When CoPt₂Ni₂ [R3m] is calculated with DFT (PBEsol), the magnetic moment per atom is 0.73 μ_B/atom.